According to HSE06 on r²SCAN geometries, a Ga atom (bonded to 5 O; 3.94 Å from the defect) at an O vacancy with one H 3.9 Å away (charge -1; as H on metal; the missing O was bonded to 2 Ga and 2 Zn; the metals nearest to the vacant site are Ga at 1.4 Å, Ga at 1.7 Å, Ga at 2.1 Å, Ga at 3.0 Å and Ga at 3.6 Å) in amorphous Ga-Zn oxide (Ga:Zn = 5:1) (remark: such values missed their lab check; a learned potential made the glass; metals trap two of the electrons; the sign means little, as η is near 1) has a quadrupole coupling C_Q of ⁷¹Ga of 14.2 MHz.
At the LAK on r²SCAN geometries level, a Ga atom (bonded to 6 O; 3.92 Å from the defect) at interstitial H (charge -1; as a hydroxyl; nearest metals Ga at 2.4 Å, Ga at 2.5 Å, Ga at 2.6 Å, Ga at 2.6 Å and Ga at 2.9 Å) in Ga₂O₃ (amorphous) (remark: such values missed their lab check; a learned potential made the glass; metals trap two of the electrons; includes a lasting rearrangement of the glass) shows a quadrupole coupling C_Q of ⁷¹Ga of -25.6 MHz.
At the HSE06 on r²SCAN geometries level, a Ga atom (bonded to 5 O; 3.37 Å from the defect) at an O vacancy with one H 4.3 Å away (charge +1; as H on metal; the missing O was bonded to 1 In and 2 Ga; the metals nearest to the vacant site are Ga at 1.9 Å, In at 2.0 Å, Ga at 2.3 Å, In at 2.9 Å and Ga at 3.5 Å) in amorphous In-Ga oxide (In:Ga = 1:2) (remark: such values missed their lab check; a learned potential made the glass) shows a quadrupole coupling C_Q of ⁷¹Ga of 14.1 MHz.
According to r²SCAN with semicore states, a Ga atom (bonded to 4 O at 1.84 to 1.87 Å) (the higher in coupling of 2 such) in amorphous phase of In-Ga-Zn-O with 2:3:1 cation stoichiometry (undefected host, quenched structure no. 5) (remark: such values missed their lab check; a learned potential made the glass) has a quadrupole coupling C_Q of ⁷¹Ga of -5.2 MHz.